Calculations on the reaction CH3N(CH3)CH2CH2* → N(CH3)2* + C2H4* on Al-terminated Ni2Al3(10-11) with rev-vdW-DF2 yield a C-N distance in the transition state (breaking bond) of 2.46 Å, a magnitude of the transition state's imaginary frequency (rigid slab) of 140 cm-1, a net Bader charge on the adsorbate in the transition state of -0.96 e and a zero-point correction to the forward barrier of -0.15 eV.

With rev-vdW-DF2, we obtain for the HCN* → CH* + N* step on the (001) face of Al/Cu-terminated η2-CuAl, indexed with b < c < a (remark: the barrier may be too low, as DFT didn't follow the whole path) a C-N distance in the transition state (breaking bond) of 2.37 Å, a magnitude of the transition state's imaginary frequency (rigid slab) of 134 cm-1, a net Bader charge on the adsorbate in the transition state of -2.81 e and a zero-point correction to the forward barrier of -0.07 eV.